Calculated properties

DFT (r2SCAN) run on Y2(CN2)3 [R-3c] finished: Vzz(Y) = -0.58 ×10²¹ V/m², EFG asymmetry (Y) = 0.00, Vzz(C) = -4.21 ×10²¹ V/m², EFG asymmetry (C) = 0.13, Vzz(N) = 1.52 ×10²¹ V/m², EFG asymmetry (N) = 0.47
DFT (r2SCAN) run on tetragonal InAu4Ca2Ge3 [P-4m2] finished: modulus of rigidity (G) = 22.5 GPa, Young's modulus E = 61.7 GPa, Poisson's ratio = 0.37, density = 9.39 g/cm³, bulk modulus = 79.3 GPa, universal elastic anisotropy index = 0.18
DFT (r2SCAN) run on LiCuMgS2 [Pccm] finished: average QTAIM charge of Li = 0.90 e, average QTAIM charge of Cu = 0.25 e, average QTAIM charge of Mg = 1.68 e, average QTAIM charge of S = -1.41 e
DFT (r2SCAN) run on orthorhombic ZnMg2Ba5 [Pbam] finished: d ln μ/d ln V of the magnetic moment μ = 1.13, bulk modulus = 13.6 GPa